Simulation summary

compound  symmetry  theory  result
Al4AgPdSr2  Amm2  r2SCAN  unscreened plasma energy of free electrons 4.40 eV; least unscreened plasma energy over polarisations 3.72 eV; lowest plasmon 12.24 eV; plasmonic quality −ε1/ε2 at 633 nm 0.24; sunlight absorbed by an opaque piece 41 %; daylight through a 10 nm film 38 %
Ni(IO3)2·4H2O  P21/c  r²SCAN+rVV10  electron density of states mass 2.7 m_e; effective density of conduction states at 300 K 1.1e+20 per cm³; distance to the next conduction band of its spin 0.00 eV; distance to the conduction bottom of the other spin 0.21 eV; hole density of states mass 22 m_e; effective density of valence states at 300 K 2.5e+21 per cm³